crystal; symmetry; method; remark; net spin moment [μB per atom]
LuPtSn; P-62m, no. 189; GGA-PBE; -; 0.00
Sr3Re2O9; R-3m; r²SCAN; -; 0.00
O11Sr7Ti2; I4/mmm, no. 139; r²SCAN; -; 0.00
B4MnV; P6/mmm, no. 191; r²SCAN; -; 0.00
Dy8Ge5C2; I-4; r²SCAN; 4f moments left out; 0.00
F6FeMg; Cmmm, no. 65; r²SCAN+U; -; 0.00
CrMnSe2; P-3m1, no. 164; GGA-PBE; -; 0.25
AlCrO6W; P42nm, no. 102; r²SCAN+U; -; 0.00
Cl2FORu; P42/mnm, no. 136; r²SCAN; -; 0.00
Y7Pt8As5; P4/mmm; r²SCAN; -; 0.00
Co2Cs2O5; R-3, no. 148; r²SCAN; -; 0.00
Cs2CuSe4V; Fddd, no. 70; GGA-PBE; -; 0.00
BIrY; P213, no. 198; GGA-PBE; -; 0.00
Be2CoO3; Cmc21; r²SCAN; -; 0.00
SiYZn; P-6m2, no. 187; r²SCAN; -; 0.00
Cu2HfLi2S4; Pma2, no. 28; GGA-PBE; -; 0.00
Hg3O; P42/ncm, no. 138; r²SCAN+rVV10; -; 0.00
BiCs3Pb3; Cm, no. 8; r²SCAN; -; 0.00
Ba3Sn2O7; I4/mmm; r²SCAN; -; 0.00
β-N2SZr2; -; HSE; -; 0.00
BiNa3; Fm-3m, no. 225; r²SCAN; -; 0.00
MnSb2Ti; P-3m1, no. 164; r²SCAN+rVV10; -; 1.10
H6Sc2Y; I4/mmm, no. 139; r²SCAN; -; 0.00
Au2ClI; Cmm2, no. 35; r²SCAN+rVV10; -; 0.00
I2Rb3; R-3m, no. 166; r²SCAN+rVV10; -; 0.00
Ca2HfTe4; Cmmm, no. 65; r²SCAN+rVV10; -; 0.00
FeSn3; Cmce, no. 64; GGA-PBE; -; 0.00
Cd2K2Te3; Cmc21, no. 36; r²SCAN; -; 0.00
CdMnO2; I-42d, no. 122; r²SCAN+U; -; 0.00
MnFeIr2; I4/mmm; r²SCAN; -; 0.00
Ag5Zn2Fe3O10; C2/m; r²SCAN; -; 0.05
HgAu2SnTe4; Pc; r²SCAN+rVV10; -; 0.00